1. MgPd4Sn3 in I4/mmm: DFT-r2SCAN colour CIELAB (L*) 80, colour CIELAB (a*) 2, colour CIELAB (b*) 8, colour CIELAB (C*) 9
2. In5Al in P4/mmm: DFT-r2SCAN colour CIELAB (L*) 97, colour CIELAB (a*) 0.00, colour CIELAB (b*) 0.00, colour CIELAB (C*) 0.00
3. CaLaIrPd in #216: DFT-r2SCAN volume 22.1 Å³/atom
4. La$_2$Ag$_6$Zn in #164: DFT-r2SCAN absorption of a small sphere in water (400 to 700 nm) 29 μm²/μm³, absorption of a small sphere in water (700 to 1350 nm) 4.3 μm²/μm³
5. NiVSe2 in P21/c: r2SCAN+rVV10 mean Bader charge (Ni) 0.04 e, mean Bader charge (V) 1.26 e, mean Bader charge (Se) -0.65 e
6. Na2BaCrO4 in I-42m: r2SCAN+U shifted to the HSE06 gap onset of direct absorption at 1 per μm 4.00 eV, calculated onset above band gap 0.15 eV, onset of direct absorption at 10 per μm 4.04 eV, direct absorption at 589 nm 0.00 per μm, efficiency of an ideal solar cell 0.5 μm thick by direct absorption 0.0 %
7. Nd4MnOSe6 in P63mc: DFT-r2SCAN mean Bader charge (Nd) 1.94 e, mean Bader charge (Mn) 1.12 e, mean Bader charge (O) -1.41 e, mean Bader charge (Se) -1.25 e
8. BaSr$_3$Zr$_4$Se$_{12}$ in #6: r2SCAN+rVV10 nearest neighbours (Zr–Se) 2.57 Å, nearest neighbours (Sr–Se) 3.13 Å, nearest neighbours (Ba–Se) 3.28 Å